Computed values

* BiScTe (#129): PBEsol E_f -0.78 eV atom⁻¹
* AgCaPdSi2 (#119): rMS-RPBEl E_f -0.50 eV atom⁻¹
* CMo3NRu (#44): r2SCAN E_f -0.09 eV atom⁻¹
* CrN4NbV2 (#12): BLYP (remark: doubtful: it includes the strain energy of another functional's geometry) E_f -0.95 eV atom⁻¹